Computed values

ωB97M-V/SMD//B3LYP-D4 run on the aqueous cleavage of the Si-O bond of SiF3-OSi(CH3)3 (a cluster model of a silylated oxide or low-k film) by acid hydrolysis with H3O⁺, 3 further explicit waters, etchant at 1 mol/L, associative path (remark: this method missed its lab check; the vibrations don't confirm a saddle) finished: E_el(TS4, Si–O cleavage) − E_el(separated reactants) = 0.7 kJ/mol
r2SCAN+rVV10 run on (0001)-oriented wurtzite Al0.67Sc0.33N between short-circuited tantalum-terminated TaC(111) electrodes, thickness = 8 cation planes, lower-concentration cation in ordered zigzag chains, misfit strain applied to the rock-salt TaC electrodes, abrupt interfaces and a single domain assumed (remark: not checked against measurements) finished: lower principal misfit strain in the electrode fitted to the film (+ tensile, − compressive) = 3.3 %, maximum in-plane principal strain applied to the electrode to match the film (positive for tension) = 3.8 %
RPBE//rev-vdW-DF2 run on reaction acac* → CH3C(CH)O* + CH3CO* on Cu(111), acac: acetylacetonate finished: forward activation barrier from the adsorbed reactant = 1.49 eV
r2SCAN on HSE06 geometries run on wurtzite aluminium nitride, Cl_N, charge +1, spin 1/2, about Cs symmetry, nucleus: N with 4 Al at 1.85 to 1.93 Å, 1.85 Å from the atom with the most spin, mean of 2 alike (remark: in a test radical the isotropic part was over 25% off the all-electron value) finished: ¹⁴N isotropic hyperfine coupling constant = 34.7 MHz, axial part b of the ¹⁴N hyperfine interaction (A∥ = a_iso + 2b) = 2.37 MHz
r2SCAN+rVV10 run on S-covered Mo(100) at a coverage of 1.3 S atoms/nm², starting from the clean surface, reaction S(g) → S(surface), surface area of 0.79 nm² per cell (remark: this method missed its lab check; a rebuilt layer, which a real surface needn't reach; r2SCAN+rVV10's magnetism here may be an artefact) finished: average ΔE of reaction over the coverage range from zero to the present coverage = -6.84 eV
binary-encounter-Bethe (BEB) theory on Hartree-Fock orbitals with an ωB97M-V threshold run on gaseous TeMe(vinyl), name: methyl(vinyl)tellurium (remark: not checked against measurements) finished: electron-impact TICS at 50 eV = 12.8 Å², electron-impact TICS at 70 eV = 13.0 Å², electron-impact TICS at 100 eV = 12.3 Å², electron-impact TICS at 200 eV = 9.27 Å², electron-impact TICS at 500 eV = 5.24 Å², electron-impact TICS at 1000 eV = 3.13 Å²
PBE0-D3(BJ)//ωB97X-D3(BJ) run on the gas-phase dissociative electron attachment e⁻ + ClO3F → ClO2F + O⁻ (remark: not checked against measurements) finished: reaction threshold energy from thermochemistry at 0 K = 0.87 eV
RPBE run on W (wolfram) in Im-3m, No. 229, Ge_W (remark: the same calculation in PBEsol missed its lab check) finished: isotropic elastic dipole (positive for lattice expansion) = -2.0 eV
transition-state theory on ωB97M-V//r2SCAN+rVV10 run on amorphous Si3N4 with 4.3 NH2 and 4.3 NH per nm², reaction N-H* + SiH3(NSi2H6) → N-SiH3* + disilazane, 1.16 nm² cell, gas at 10 Pa (remark: r2SCAN+rVV10 missed its lab check on sticking probabilities; its edge-sharing tetrahedra may be unusually reactive; one patch of a glass that a learned potential made; the slab has a lower form; with estimated vibrations) finished: base-10 logarithm of the unimolecular rate constant from the adsorbed state in s⁻¹ at 250 °C = 2.0
r2SCAN+rVV10 run on bare (100) face of TiN, reaction HfCl4 → HfCl3* + Cl* at a full inhibitor layer of butanethiol (bound by BuSH → C4H9S* + ½ H2; 5.6 per nm²), A = 1.78 nm² per cell (remark: not checked against measurements; from a constrained structure, not a true saddle; the inhibitors move aside, over an unknown barrier; the reference layer relaxed to a lower form; the top may be a constrained point on the way into the layer) finished: apparent activation energy relative to the separated reactants = 2.13 eV, activation energy E_a referenced to the adsorbed state = 2.46 eV, inhibitor-induced shift in transition-state energy (inhibited minus uninhibited surface, each at its best site) = 4.18 eV
harmonic transition-state theory on r2SCAN+rVV10//rev-vdW-DF2 run on SiH2Cl(ads) → SiHCl(ads) + H(ads) on the Rh(211) surface (remark: the same calculation in rev-vdW-DF2 missed its lab check on barriers; a bond is so stretched that an adsorbate may be little more than its pieces; the slab's lower magnetic state isn't used) finished: log10(k_1/s⁻¹), forward step, T = 200 °C = 12.9, log10(k_1/s⁻¹), forward step, T = 300 °C = 12.9, log10(k_1/s⁻¹), forward step, T = 400 °C = 12.9
r2SCAN-D4//ωB97X-D3(BJ) run on gas-phase negative ion formation via e⁻ + BH(NH2) → B(NH2) + H⁻ (remark: not checked against measurements) finished: reaction threshold energy from thermochemistry at 0 K = 2.60 eV
HSE06 ΔSCF on r2SCAN+rVV10 geometries run on a-SiO2 (4.1 OH/nm²), O atom (in C3H9OSi; bonded to C and Si; accepting an H bond from O) of the adsorbed product of the step O-H* + SiMe3(OMe) → O-SiMe2(OMe)* + CH4, adsorption density 0.69 nm⁻² (remark: not checked against measurements; one small patch, and a learned potential made the glass; the surface is metastable, as it has a lower form; the product may have lower forms) finished: core-level O 1s binding-energy shift (relative to O bonded to C and Si in gaseous SiMe3(OMe)) = 0.69 eV
transition-state theory on r2SCAN+rVV10 run on clean Co(0001) surface, reaction Ru(EtCp)2 → C14H17Ru* + H* (by C-H scission; Ru(EtCp)2 = bis(ethylcyclopentadienyl)ruthenium), supercell area 0.84 nm², p_gas = 10 Pa (remark: this method missed its lab check on sticking probabilities; a lower, reacted state exists; assumes that the H is carried off; crowded by its periodic images; the saddle may be that of another motion; with estimated vibrations) finished: log₁₀ of the net reaction rate per surface site (s⁻¹) at 150 °C, side reactions ignored = 4.1, log₁₀ of the net reaction rate per surface site (s⁻¹) at 250 °C, side reactions ignored = 4.1, log₁₀ of the net reaction rate per surface site (s⁻¹) at 350 °C, side reactions ignored = 3.8, log₁₀ of the net reaction rate per surface site (s⁻¹) at 450 °C, side reactions ignored = 3.4
r2SCAN on r2SCAN+rVV10 geometries run on bare (0001) surface of α-Al2O3, reacted SiH2I2 (split into SiH (on O), H (on Al) and 2 × I (on Al)), adsorption density 0.73 nm⁻² (remark: other products may be lower) finished: change in vacuum level on adsorption (after minus before) = 1.73 eV
r2SCAN+rVV10//rev-vdW-DF2 run on SiI3CH3 adsorbate on NbSi2(10-12), Si-terminated (remark: the same calculation in rev-vdW-DF2 missed its lab check on binding energies; an adsorbed state has a lower form, perhaps behind a barrier) finished: harmonic ΔG_ads at 200 °C, 10 Pa = 0.58 eV, harmonic ΔG_ads at 300 °C, 10 Pa = 0.85 eV, harmonic ΔG_ads at 400 °C, 10 Pa = 1.11 eV
HISS run on near-interface hydrogen interstitial in Al2O3/4H-SiC(0001), 3.7 Å into the amorphous Al2O3 from interface 1, the Si face, (0001), of 4H-SiC against Al2O3, bonded to 1 O at charge +1, bonded to 2 Al at charge -1, Fermi level at the VBM of 4H-SiC, against H2 molecules (remark: one site in one model; its depth differs with its charge; not checked against measurements) finished: E^f (q = +1) = -2.09 eV, E^f (q = -1) = 3.10 eV
CCSD(T)//ωB97X-D3(BJ) run on the gas-phase dissociation GaMe(NCO) → GaMe + NCO (remark: not checked against measurements) finished: bond dissociation energy at 0 K = 2.87 eV
r2SCAN+rVV10//rev-vdW-DF2 run on CrB-type tantalum monoboride (remark: not checked against measurements) finished: harmonic formation free energy at 200 °C = -0.886 eV per atom, harmonic formation free energy at 300 °C = -0.882 eV per atom, harmonic formation free energy at 400 °C = -0.878 eV per atom
HSE06 + Boltzmann transport with a constant mean free path run on HfRhSn in P-62m, r2SCAN structure (remark: the same calculation in r2SCAN missed its lab check; so anisotropic that a polycrystal's value can lie far from the mean; numerically unsure, as it hardly conducts in one direction) finished: ordinary Hall coefficient R_0 at 295 K in a weak field parallel to a (negative for electron-like carriers) = 1.74 ×10⁻¹⁰ m³/C, weak-field ordinary Hall constant at 295 K for a c-axis field (positive if hole-like) = -121 ×10⁻¹⁰ m³/C, directionally averaged low-field Hall coefficient R_0 at T = 295 K = -39.1 ×10⁻¹⁰ m³/C
HSE06 on r2SCAN geometries run on gallium zinc oxide (amorphous, 1 Ga per 5 Zn), O vacancy (charge +1; the missing O was bonded to 5 Zn; nearest metals Zn at 2.2 Å, Zn at 2.2 Å, Zn at 2.3 Å, Zn at 2.4 Å and Zn at 2.7 Å) (remark: not checked against measurements; a learned potential made the glass; it may ionize in a larger cell; this form is never the stable one in HSE06) finished: rms EPR linewidth ΔB_rms (whole pattern, In, Ga and H hyperfine structure) = 2.1 mT, overall ESR hyperfine broadening from In, Ga and H nuclei (standard deviation σ, single dominant nucleus excluded) = 1.1 mT, participation ratio P of the spin distribution (~150-atom cell, whole cell = 1) = 0.070
hybrid DFT (HSE06) run on a-In-Ga-O (In:Ga = 3:1) containing an O_i defect, at a site where it rests at charge 0 as a peroxide ion, with O bonded to In at 2.18 Å, In at 2.20 Å, In at 2.37 Å, and O bonded to Ga at 2.14 Å, In at 2.19 Å, Fermi level at the conduction band minimum, against ½O2 (remark: a learned potential made the glass; not checked against measurements, and a related check on crystals missed; one site in one model) finished: defect formation energy E^f[X^q] for q = 0 = 1.02 eV, defect formation energy E^f[X^q] for q = -2 = 0.05 eV
harmonic transition-state theory on rev-vdW-DF2 run on Langmuir–Hinshelwood reaction between MoO(NH2)(OH)* and H* giving MoO(NH2)* and H2O* on Mo/N-terminated beta-Mo2N(001) (remark: this method missed its lab check on barriers; the saddle is only one stage's, and another may be higher; a much lower path may exist; DFT didn't follow the whole path) finished: log10 of the forward reaction rate per site in s⁻¹ at unit coverages and 200 °C = -6.1, log10 of the forward reaction rate per site in s⁻¹ at unit coverages and 300 °C = -2.8, log10 of the forward reaction rate per site in s⁻¹ at unit coverages and 400 °C = -0.5, log10 of the reverse rate constant in s⁻¹ at 300 °C, per site at unit coverages = 3.5
optB88-vdW//rev-vdW-DF2 run on surface reaction AlH3Br* + TiBr3* ⟶ TiHBr3* + AlH2Br* on the Al-terminated Al3Ti(110) slab (remark: the same calculation in rev-vdW-DF2 missed its lab check; the program warned about an electronic state; no saddle was found on the path) finished: forward barrier on the proposed reaction coordinate, measured from the reactants adsorbed apart from each other = 0.20 eV